[r2SCAN] low-density amorphous structure of InGaZnO4 at 5.53 grams per cubic centimetre, O atom (bonded to 2 In, 1 Ga and 1 Zn; 3.46 Å from the defect) at an O vacancy holding two H (charge +2; as one H on metal and a hydroxyl; the missing O was bonded to 3 In and 1 Ga; nearest metals Ga at 1.9 Å, In at 2.3 Å, In at 2.4 Å, In at 2.6 Å and In at 3.5 Å) (remark: such values missed their lab check; a learned potential made the glass; includes a lasting rearrangement of the glass): NQCC C_Q for ¹⁷O = 1.94 MHz, asymmetry parameter of the nuclear quadrupole interaction = 0.89